Computed values

| Formula | Space group | Method | Remark | Result |
|---|---|---|---|---|
| NaSm3SiS7 | P63 | DFT (r2SCAN) | - | elastic constant (C11) 119 GPa; elastic constant (C12) 38.5 GPa; elastic constant (C13) 54.7 GPa; elastic constant (C33) 108 GPa; elastic constant (C44) 43.8 GPa |
| BaCaGeS4 | P21/m | r2SCAN+rVV10 | elastically unstable | elastic constant (C11) 74.8 GPa; elastic constant (C12) 17.8 GPa; elastic constant (C13) 27.2 GPa; elastic constant (C22) 72.2 GPa; elastic constant (C23) 16.4 GPa; elastic constant (C33) 91.0 GPa |
| Ba3SrSi8O8N8 | P1 | DFT (r2SCAN) | - | elastic constant (C11) 248 GPa; elastic constant (C12) 39.9 GPa; elastic constant (C13) 31.4 GPa; elastic constant (C22) 132 GPa; elastic constant (C23) 57.7 GPa; elastic constant (C33) 175 GPa |
| Ti6Pt5Ga | C2/m | DFT (r2SCAN) | - | elastic constant (C46) 29.4 GPa |
| Ta4GaC2 | Cmcm | DFT (r2SCAN) | - | elastic constant (C11) 374 GPa; elastic constant (C12) 208 GPa; elastic constant (C13) 177 GPa; elastic constant (C22) 318 GPa; elastic constant (C23) 205 GPa; elastic constant (C33) 379 GPa |
| Sc2AgIn3 | Pmm2 | DFT (r2SCAN) | - | elastic constant (C44) 35.8 GPa; elastic constant (C55) 40.7 GPa; elastic constant (C66) 41.9 GPa |
| Sc4InSnN | Cmcm | DFT (r2SCAN) | - | elastic constant (C44) 26.7 GPa; elastic constant (C55) 67.9 GPa; elastic constant (C66) 27.3 GPa |
| TlDySe2 | R-3m | r2SCAN+rVV10 | - | elastic constant (C11) 84.7 GPa; elastic constant (C12) 23.4 GPa; elastic constant (C13) 31.0 GPa; elastic constant (C33) 80.1 GPa; elastic constant (C44) 30.9 GPa; elastic constant (C14) 12.5 GPa |
| Na3RhH6 | Pnma | DFT (r2SCAN) | - | elastic constant (C11) 58.6 GPa; elastic constant (C12) 5.8 GPa; elastic constant (C13) 21.5 GPa; elastic constant (C22) 65.9 GPa; elastic constant (C23) 18.1 GPa; elastic constant (C33) 60.1 GPa |
| monoclinic Gd2O3 | - | DFT (r2SCAN) | - | elastic constant (C11) 185 GPa; elastic constant (C12) 126 GPa; elastic constant (C13) 83.9 GPa; elastic constant (C22) 258 GPa; elastic constant (C23) 96.8 GPa; elastic constant (C33) 282 GPa |
| Y3Mg3IrCu2 | P-62m | DFT (r2SCAN) | - | elastic constant (C11) 97.2 GPa; elastic constant (C12) 56.1 GPa; elastic constant (C13) 57.0 GPa; elastic constant (C33) 93.8 GPa; elastic constant (C44) 30.3 GPa |
| CaIr2GaGe | P4/nmm | DFT (r2SCAN) | - | elastic constant (C11) 209 GPa; elastic constant (C12) 95.5 GPa; elastic constant (C13) 124 GPa; elastic constant (C33) 212 GPa; elastic constant (C44) 42.7 GPa; elastic constant (C66) 64.1 GPa |
| Ni3Ti(PO4)4 | Pm | r2SCAN+U | - | elastic constant (C44) 58.6 GPa; elastic constant (C55) 52.3 GPa; elastic constant (C66) 40.8 GPa; elastic constant (C15) 3.0 GPa; elastic constant (C25) 1.5 GPa; elastic constant (C35) 1.0 GPa |
| CuPO3F·2H2O | P21/c | r2SCAN+rVV10 | - | elastic constant (C44) 34.9 GPa; elastic constant (C55) 14.1 GPa; elastic constant (C66) 14.3 GPa; elastic constant (C15) -0.6 GPa; elastic constant (C25) 5.2 GPa; elastic constant (C35) -13.2 GPa |
| La2AuN | Cmcm | DFT (r2SCAN) | - | elastic constant (C44) 28.2 GPa; elastic constant (C55) 38.5 GPa; elastic constant (C66) 19.4 GPa |
| Ba5In | C2/m | DFT (r2SCAN) | - | elastic constant (C46) -1.9 GPa |